* diamond cubic Si, substitutional B dopant complexed with a substitutional Ga dopant, lowest-energy configuration for each charge state: hybrid DFT (HSE06) (remark: the spin is unsure) ε(0/-1) − E$_{VBM}$ at ΔV/V = -1.5% (hydrostatic) 0.166 eV, ε(0/-1) − E$_{VBM}$ at ΔV/V = +1.5% (hydrostatic) 0.277 eV, E$_{v}$-referenced 0/-1 charge-state transition energy at +2% biaxial strain in the (001) plane, most favourable orientation 0.151 eV, Fermi level above E$_{V}$ at which the stable charge state changes between 0 and -1, for the lowest-energy defect orientation at -1% strain under uniaxial stress along [110] 0.127 eV, Fermi level above E$_{V}$ at which the stable charge state changes between 0 and -1, for the lowest-energy defect orientation at +1% strain under uniaxial stress along [110] 0.199 eV
* monoclinic HfO2 (P21/c), Sn on Hf's site next to a vacancy of O, in its lowest form at each charge: hybrid DFT (HSE06) (remark: the supercell may bias an open shell's anisotropy; not checked against measurements) ε(0/-1) − E$_{VBM}$ at ΔV/V = -1.5% (hydrostatic) 4.798 eV, ε(0/-1) − E$_{VBM}$ at ΔV/V = +1.5% (hydrostatic) 4.578 eV, CTL (0/-1) referenced to the valence band edge, +2% in-plane biaxial strain on (001) 4.531 eV, ε(0/-1) − E$_{VBM}$ under [100] uniaxial stress at -1% strain 4.756 eV, ε(0/-1) − E$_{VBM}$ under [100] uniaxial stress at +1% strain 4.573 eV
* HfZrO4 (Pc), Si on Hf's site next to interstitial O, an ordered alloy, in its lowest form at each charge: hybrid DFT (HSE06) (remark: not checked against measurements) ε(+2/0) − E$_{VBM}$ at ΔV/V = -1.5% (hydrostatic) 1.204 eV, ε(+2/0) − E$_{VBM}$ at ΔV/V = +1.5% (hydrostatic) 1.305 eV, CTL (+2/0) referenced to the valence band edge, -2% in-plane biaxial strain on (001) 1.283 eV, CTL (+2/0) referenced to the valence band edge, +2% in-plane biaxial strain on (001) 1.244 eV, ε(+2/0) − E$_{VBM}$ under [100] uniaxial stress at -1% strain 1.222 eV, ε(+2/0) − E$_{VBM}$ under [100] uniaxial stress at +1% strain 1.281 eV
* alpha-Al$_{2}$O$_{3}$, N interstitial, lowest-energy configuration for each charge state: hybrid DFT (HSE06) (remark: the supercell may bias an open shell's anisotropy; not checked against measurements) ε(0/-1) − E$_{VBM}$ at ΔV/V = -1.5% (hydrostatic) 3.857 eV, ε(0/-1) − E$_{VBM}$ at ΔV/V = +1.5% (hydrostatic) 3.908 eV, CTL (0/-1) referenced to the valence band edge, -2% in-plane biaxial strain on (001) 3.690 eV, CTL (0/-1) referenced to the valence band edge, +2% in-plane biaxial strain on (001) 3.819 eV, Fermi level above E$_{V}$ at which the stable charge state changes between 0 and -1, for the lowest-energy defect orientation at -1% strain under uniaxial stress along [100] 3.855 eV, Fermi level above E$_{V}$ at which the stable charge state changes between 0 and -1, for the lowest-energy defect orientation at +1% strain under uniaxial stress along [100] 3.899 eV
* wurtzite GaN, Pt substituting for Ga, lowest-energy configuration for each charge state: hybrid DFT (HSE06) (remark: not checked against measurements) ε(0/-1) − E$_{VBM}$ at ΔV/V = -1.5% (hydrostatic) 2.410 eV, ε(0/-1) − E$_{VBM}$ at ΔV/V = +1.5% (hydrostatic) 2.390 eV, CTL (0/-1) referenced to the valence band edge, -2% in-plane biaxial strain on (001) 2.202 eV, CTL (0/-1) referenced to the valence band edge, +2% in-plane biaxial strain on (001) 2.410 eV, Fermi level above E$_{V}$ at which the stable charge state changes between 0 and -1, for the lowest-energy defect orientation at -1% strain under uniaxial stress along [100] 2.332 eV, Fermi level above E$_{V}$ at which the stable charge state changes between 0 and -1, for the lowest-energy defect orientation at +1% strain under uniaxial stress along [100] 2.392 eV
* 4H-SiC, native C interstitial complexed with the H interstitial, lowest-energy configuration for each charge state: hybrid DFT (HSE06) (remark: not checked against measurements) ε(0/-1) − E$_{VBM}$ at ΔV/V = -1.5% (hydrostatic) 2.578 eV, ε(0/-1) − E$_{VBM}$ at ΔV/V = +1.5% (hydrostatic) 2.614 eV, CTL (0/-1) referenced to the valence band edge, -2% in-plane biaxial strain on (001) 2.660 eV, CTL (0/-1) referenced to the valence band edge, +2% in-plane biaxial strain on (001) 2.376 eV, Fermi level above E$_{V}$ at which the stable charge state changes between 0 and -1, for the lowest-energy defect orientation at -1% strain under uniaxial stress along [100] 2.616 eV, Fermi level above E$_{V}$ at which the stable charge state changes between 0 and -1, for the lowest-energy defect orientation at +1% strain under uniaxial stress along [100] 2.556 eV
* CuAu-type InGaAs$_{2}$, In monovacancy complexed with the H interstitial, chemically ordered alloy, most stable configuration at every charge state: hybrid DFT (HSE06) (remark: not checked against measurements) ε(-1/-2) − E$_{VBM}$ at ΔV/V = -1.5% (hydrostatic) 0.441 eV, ε(-1/-2) − E$_{VBM}$ at ΔV/V = +1.5% (hydrostatic) 0.437 eV, CTL (-1/-2) referenced to the valence band edge, -2% in-plane biaxial strain on (001) 0.472 eV, CTL (-1/-2) referenced to the valence band edge, +2% in-plane biaxial strain on (001) 0.394 eV, ε(-1/-2) − E$_{VBM}$ for the lowest-energy orientation under uniaxial stress along tetragonal [100] at -1% strain 0.432 eV, ε(-1/-2) − E$_{VBM}$ for the lowest-energy orientation under uniaxial stress along tetragonal [100] at +1% strain 0.421 eV
* cubic In$_{2}$O$_{3}$, Rh substituting for In, lowest-energy configuration for each charge state: hybrid DFT (HSE06) (remark: the supercell may bias an open shell's anisotropy; not checked against measurements) ε(+2/+1) − E$_{VBM}$ at ΔV/V = -1.5% (hydrostatic) 0.396 eV, ε(+2/+1) − E$_{VBM}$ at ΔV/V = +1.5% (hydrostatic) 0.489 eV, E$_{v}$-referenced +2/+1 charge-state transition energy at -2% biaxial strain in the (001) plane, most favourable orientation 0.355 eV, E$_{v}$-referenced +2/+1 charge-state transition energy at +2% biaxial strain in the (001) plane, most favourable orientation 0.526 eV, Fermi level above E$_{V}$ at which the stable charge state changes between +2 and +1, for the lowest-energy defect orientation at -1% strain under uniaxial stress along [110] 0.443 eV, Fermi level above E$_{V}$ at which the stable charge state changes between +2 and +1, for the lowest-energy defect orientation at +1% strain under uniaxial stress along [110] 0.460 eV
* α-quartz SiO2 (P3221), interstitial K, in its lowest form at each charge: hybrid DFT (HSE06) (remark: a doubtful state; depends on the cell's size; not checked against measurements) ε(+1/-1) − E$_{VBM}$ at ΔV/V = -1.5% (hydrostatic) 6.536 eV, ε(+1/-1) − E$_{VBM}$ at ΔV/V = +1.5% (hydrostatic) 6.445 eV, CTL (+1/-1) referenced to the valence band edge, -2% in-plane biaxial strain on (001) 6.612 eV, Fermi level above E$_{V}$ at which the stable charge state changes between +1 and -1, for the lowest-energy defect orientation at -1% strain under uniaxial stress along [100] 6.510 eV, Fermi level above E$_{V}$ at which the stable charge state changes between +1 and -1, for the lowest-energy defect orientation at +1% strain under uniaxial stress along [100] 6.430 eV
* zinc-blende SiGe, Mn interstitial, chemically ordered alloy, most stable configuration at every charge state: hybrid DFT (HSE06) (remark: the spin is unsure; not checked against measurements) ε(+1/0) − E$_{VBM}$ at ΔV/V = -1.5% (hydrostatic) 0.962 eV, ε(+1/0) − E$_{VBM}$ at ΔV/V = +1.5% (hydrostatic) 1.019 eV, E$_{v}$-referenced +1/0 charge-state transition energy at -2% biaxial strain in the (001) plane, most favourable orientation 0.822 eV, Fermi level above E$_{V}$ at which the stable charge state changes between +1 and 0, for the lowest-energy defect orientation at -1% strain under uniaxial stress along [110] 0.905 eV, Fermi level above E$_{V}$ at which the stable charge state changes between +1 and 0, for the lowest-energy defect orientation at +1% strain under uniaxial stress along [110] 0.948 eV
* monoclinic ZrO2 (P21/c), Cd on Zr's site, in its lowest form at each charge: hybrid DFT (HSE06) (remark: not checked against measurements) ε(0/-2) − E$_{VBM}$ at ΔV/V = -1.5% (hydrostatic) 1.392 eV, ε(0/-2) − E$_{VBM}$ at ΔV/V = +1.5% (hydrostatic) 1.383 eV, CTL (0/-2) referenced to the valence band edge, -2% in-plane biaxial strain on (001) 1.459 eV, CTL (0/-2) referenced to the valence band edge, +2% in-plane biaxial strain on (001) 1.374 eV, ε(0/-2) − E$_{VBM}$ under [100] uniaxial stress at -1% strain 1.401 eV, ε(0/-2) − E$_{VBM}$ under [100] uniaxial stress at +1% strain 1.368 eV
* beta-Si$_{3}$N$_{4}$, Ag substituting for Si, lowest-energy configuration for each charge state: hybrid DFT (HSE06) (remark: the supercell may bias an open shell's anisotropy; not checked against measurements) ε(-1/-2) − E$_{VBM}$ at ΔV/V = -1.5% (hydrostatic) 1.948 eV, ε(-1/-2) − E$_{VBM}$ at ΔV/V = +1.5% (hydrostatic) 1.859 eV, CTL (-1/-2) referenced to the valence band edge, -2% in-plane biaxial strain on (001) 2.086 eV, CTL (-1/-2) referenced to the valence band edge, +2% in-plane biaxial strain on (001) 1.723 eV, Fermi level above E$_{V}$ at which the stable charge state changes between -1 and -2, for the lowest-energy defect orientation at -1% strain under uniaxial stress along [100] 1.895 eV, Fermi level above E$_{V}$ at which the stable charge state changes between -1 and -2, for the lowest-energy defect orientation at +1% strain under uniaxial stress along [100] 1.843 eV